Calculated properties

| Crystal | Space group | Case | Method | Surface energy γ [J/m2] |
|---|---|---|---|---|
| Hf₂NiCu₃Ga₂ | No. 156 | (112̄0) surface plane, 8.2 Å film | DFT-r2SCAN | 2.0 |